| compound | case | functional | remark | result |
|---|---|---|---|---|
| bare monoclinic HfO2(001) | ordered monolayer of the amine C10H6F17N (R-NH2 → RNH2*, R = 1H,1H,2H,2H-perfluorodecyl), 3.79 molecules per nm², 1 per cell | optB88-vdW on rev-vdW-DF2 geometries | this kind of calculation missed its lab check; such changes were mostly too negative | Φ_coated − Φ_uncoated (step in E_vac at zero band bending) -1.54 eV |
| bare W(110) surface | ordered monolayer of the amine C4H11N (R-NH2 → RNH2*, R = butyl), grafting density 4.04 molecules/nm², 2 per simulation cell | optB88-vdW on rev-vdW-DF2 geometries | this kind of calculation missed its lab check; such changes were mostly too negative; noisy by about 0.05 eV | ΔWF upon coating -2.71 eV |
| ZrO2(-111) (monoclinic, clean surface) | ordered monolayer of the phosphonic acid C18H39O3P (R-PO(OH)2 → RPO3H* + H*, R = octadecyl, H* on a surface anion), grafting density 2.25 molecules/nm², 1 per simulation cell | rev-vdW-DF2 | this kind of calculation missed its lab check; such changes were mostly too negative; protons moved, so the layer isn't quite the equation's product | Φ_coated − Φ_uncoated (step in E_vac at zero band bending) -1.08 eV |
| bare Ta(110) surface | ordered monolayer of the thiol C4H10S (R-SH → RS* + ½ H2, R = butyl), grafting density 4.35 molecules/nm², 1 per simulation cell | optB88-vdW on rev-vdW-DF2 geometries | this kind of calculation missed its lab check; such changes were mostly too negative; noisy by about 0.05 eV | ΔWF upon coating -2.39 eV |
| bare Co(0001) surface | ordered monolayer of the phosphonic acid C12H27O3P (R-PO(OH)2 → RPO3* + H2, R = dodecyl), grafting density 4.76 molecules/nm², 1 per simulation cell | BEEF-vdW on rev-vdW-DF2 geometries | this kind of calculation missed its lab check; such changes were mostly too negative | ΔWF upon coating -1.59 eV |
| bare Cu(111) surface | ordered monolayer of the phosphonic acid C6H7O3P (R-PO(OH)2 → RPO3* + H2, R = phenyl), grafting density 5.21 molecules/nm², 2 per simulation cell | BEEF-vdW on rev-vdW-DF2 geometries | this kind of calculation missed its lab check; such changes were mostly too negative; includes a rearrangement of the surface; without spin, though the layer may be magnetic | ΔWF upon coating -0.68 eV |
| α-Al2O3 (surface orientation (0001), no adsorbates) | ordered monolayer of the thiol C11H24S (R-SH → RS* + H*, R = undecyl, H* on a surface anion), grafting density 2.56 molecules/nm², 1 per simulation cell | optB88-vdW on rev-vdW-DF2 geometries | this kind of calculation missed its lab check; such changes were mostly too negative | Φ_coated − Φ_uncoated (step in E_vac at zero band bending) 0.22 eV |
| bare Au(111) | ordered monolayer of the thiol C11H25NS (R-SH → RS* + ½ H2, R = 11-aminoundecyl), 4.58 molecules per nm², 1 per cell | optB88-vdW on rev-vdW-DF2 geometries | this kind of calculation missed its lab check; without the metal adatoms that real thiolates bind; such changes were mostly too negative; noisy by about 0.05 eV; without the herringbone reconstruction | ΔWF upon coating -1.93 eV |
| bare Ru(0001) surface | ordered monolayer of the amine C6H7N (R-NH2 → RNH2*, R = phenyl), grafting density 4.54 molecules/nm², 2 per simulation cell | BEEF-vdW on rev-vdW-DF2 geometries | this kind of calculation missed its lab check; such changes were mostly too negative; not every molecule is bonded to the surface | ΔWF upon coating -1.31 eV |
| bare Mo(110) | ordered monolayer of the amine C10H6F17N (R-NH2 → RNH2*, R = 1H,1H,2H,2H-perfluorodecyl), 2.86 molecules per nm², 1 per cell | rev-vdW-DF2 | this kind of calculation missed its lab check; such changes were mostly too negative | ΔWF upon coating -1.17 eV |
| WO3(001) (monoclinic, clean surface) | ordered monolayer of the phosphonic acid C4H11O3P (R-PO(OH)2 → RPO3H* + H*, R = butyl, H* on a surface anion), grafting density 1.84 molecules/nm², 1 per simulation cell | r²SCAN+rVV10 on rev-vdW-DF2 geometries | this kind of calculation missed its lab check; such changes were mostly too negative; protons moved, so the layer isn't quite the equation's product | Φ_coated − Φ_uncoated (step in E_vac at zero band bending) -1.20 eV |
| bare Cu2O(111) | ordered monolayer of the alcohol C12H26O (R-OH → RO* + H*, R = dodecyl, H* on a surface anion), 4.84 molecules per nm², 3 per cell | optB88-vdW on rev-vdW-DF2 geometries | this kind of calculation missed its lab check; such changes were mostly too negative; a non-stoichiometric surface may be more stable; not every molecule is bonded to the surface; protons moved, so the layer isn't quite the equation's product; includes a rearrangement of the surface | Φ_coated − Φ_uncoated (step in E_vac at zero band bending) -1.62 eV |